Computed values

Formula  Case  Theory  Remark  Initial-state ΔBE(O 1s) vs. the O mean in the defect-free film [eV]  Change in the atom's initial-state O 1s binding energy on introducing the defect [eV]
amorphous In-Ga oxide (In:Ga = 2:1)  O atom (bonded to 3 In and 1 Ga; to 2 In and 1 Ga without the defect; 3.25 Å from the defect) at an O vacancy holding one H (charge -1; as H on metal; the missing O was bonded to 2 In and 1 Ga; nearest metals Ga at 1.6 Å, In at 1.9 Å, In at 2.4 Å, In at 3.1 Å and Ga at 3.1 Å)  r2SCAN  not checked against measurements; a learned potential made the glass; metals trap two of the electrons, and in HSE06 such forms are almost never as stable as charge +1; without the cell's charged background, about 0.2 eV higher per unit of positive charge; with the core hole its sign may differ  -0.34  0.07